DFT results

r2SCAN molecular dynamics predicts that the recoil ejection of HCl from the surface of rearranged form of bare monoclinic HfO2(001), then modified (added HCl: 8.5 per nm²) (centre-of-mass kick of 0.1816 eV on HCl away from the surface along its normal, no covalent bonding to the surface, Cl uppermost, 1.06 nm² cell, 0 K, single run) has a normal translational energy of HCl at t = 52.3 fs of 0.16 eV and a normal translational energy of HCl at t = 110.8 fs of 0.12 eV.